First-principles data

An atomically thin sheet of rhombohedral MgSbSe$_{3}$ (R-3) (3-layer) was studied in HSE06, where its VBM depth below vacuum equals 6.42 eV.